Computed values

With r2SCAN, we obtain for BaSiN2 (021) (Cmce) (SiN2 termination above Ba, from the bulk band edges) an electron affinity χ of 0.43 eV.

Calculations on PtCoAgO4 (001) (Imma) (half a plane of Ag termination above 2 O, from the bulk band edges) with r2SCAN+U yield an electron affinity χ of 4.27 eV.

With r2SCAN+rVV10, we obtain for C4H14F2N2O10P2U2 (10-2) (P-1) (OF termination above 2 H, from the bulk band edges) an electron affinity χ of 4.49 eV.

Calculations on the (10-2) surface of K2NdP2S7 (P21/c) (ending in K over S, from the bulk band edges) with r2SCAN+rVV10 (remark: 4f levels left out) yield an electron affinity χ of 2.67 eV.

Calculations on the (130) surface of BaSrMgSbP (Cmc21) (ending in Sr over Mg, from the bulk band edges) with r2SCAN+rVV10 yield an electron affinity χ of 2.13 eV.

With HSE06, we obtain for the (121) surface of orthorhombic-I ZrO2 (Pbca) (ending in O over 4 O, from the bulk band edges) an electron affinity χ of 2.75 eV. In the lab, ZrO2 (phase not stated) shows an electron affinity of 2.5 eV.

Calculations on the (001) surface of MgCuP (Pnma) (ending in Mg over P, from the bulk band edges) with HSE06 yield an electron affinity χ of 3.02 eV.

With HSE06, we obtain for the (010) surface of iridarsenite (IrAs2) (P21/c) (ending in As over Ir, from the bulk band edges) an electron affinity χ of 4.48 eV.